DFT results

monoclinic Co₄PtNi₈ (100) in #12 (3.9 Å slab) was studied in DFT-r2SCAN, where its workfunction equals 4.29 eV.

Within SOGGA, the point defect Si_Ga (site 3 of 4) in monoclinic Ga₄Al₃AsSb₆ in #8 (site fraction 1/12) (remark: doubtful: it includes the strain energy of another functional's geometry) is found to have a substitutional energy of 1.04 eV.

orthorhombic Ag₂AsSe₃ (100) in #44 (9.1 Å slab) was studied in DFT-HSE06, where its VBM depth below vacuum equals 5.89 eV.

Within DFT-r2SCAN, orthorhombic Nb₃VAu₂ in #38 is found to have a mean nearest-neighbour (NN) distance of vanadium for a coordination number of 12 of 2.886 angstrom.

The point defect V_W⁰ (site 3 of 3) in monoclinic W₃MoSe₇Te in #6 (24 atoms per supercell, pure elements as reference) was studied in optB88-vdW (remark: doubtful: it includes the strain energy of another functional's geometry), where its defect formation enthalpy ΔHf equals 4.07 eV.

Within r2SCAN+rVV10, Ta substituting for Sc (3-fold site) in Sc4InN3 in P63/mmc (1 in 24) (remark: doubtful) is found to have a substitutional energy of 1.47 eV.

The point defect Sc_Ca (site 3 of 3) in wollastonite-type CaGeO₃ (site fraction 1/6) was studied in DFT-HSE06, where its substitutional energy equals 1.29 eV.

Within DFT-PBEsol, tetragonal Co₃Ni (100) in #139 (7.0 Å slab) is found to have a computed band gap of 0.00 eV.

wurtzite-stannite Cu₂CdSnS₄ was studied in HISS, where its computed electronic gap between occupied and empty levels equals 1.905 eV.

The point defect V_Ni⁰ (site 1 of 3) in trigonal Ni₃Au₃InSn₅ in #156 (36-site supercell) was studied in DFT-r2SCAN, where its density of states within about 0.4 eV of the Fermi energy equals 0.431 states/eV per atom.

Within AM05, the point defect V_Cu⁰ (site 4 of 5) in monoclinic AuCu₇Sn₈ in #10 (32 atoms per supercell, pure elements as reference) (remark: doubtful: it includes the strain energy of another functional's geometry) is found to have a defect formation enthalpy ΔHf of 0.59 eV.

monoclinic La₆As₃Bi₂Sb in #12 was studied in BEEF-vdW, where its density of states within about 0.4 eV of the Fermi energy equals 0.179 states/eV per atom.

The point defect Pb_In (site 7 of 7) in monoclinic In₇P₂As₄Sb in #8 (site fraction 1/21) was studied in DFT-HSE06 (remark: doubtful: it includes the strain energy of another functional's geometry), where its substitutional energy equals 1.43 eV.

Within rev-vdW-DF2, triclinic Sn₃GeSe₄S₄ in #1 is found to have an electron effective mass m* of 0.22 m_e.

half-Heusler ZrRhSb was studied in DFT-HSE06, where its average volume per atom equals 20.5 Å³/atom.

tetragonal BaAl₂Te₄ (101) in #125 (10.5 Å slab) was studied in HISS (remark: doubtful: the cells may differ in a second way, such as a distortion that only some of them made, so their differences needn't come from the stated change), where its computed minimum direct energy gap equals 2.673 eV.